Calculated properties

PdPt5Cu2 (space group I4/mmm, #139) | DFT-LDA | electronic DOS in a window of about ±0.2 eV centered on the Fermi energy 0.874 states/eV per atom
Mo2PtAu (space group Cmmm, #65), on the lattice of Nb2PtAu | revTPSS | electronic DOS in a window of about ±0.2 eV centered on the Fermi energy 1.031 states/eV per atom | Fermi-surface average of vF 3.387 10⁵ m/s
Cr2Mn3Al (space group P4/mmm, #123), +1.5% biaxial strain in the (001) plane | revTPSS | electronic DOS in a window of about ±0.2 eV centered on the Fermi energy 0.623 states/eV per atom | strain energy 7.446 meV per atom | ⟨σ∥⟩ (tension positive) 7.588 GPa
MgFeNi2C (space group P4/mmm, #123) | PBEsol+SOC | electronic DOS in a window of about ±0.2 eV centered on the Fermi energy 0.512 states/eV per atom | highest spin magnetic moment among all atomic sites 0.382 μ_B | maximum absolute local orbital moment 0.037 μ_B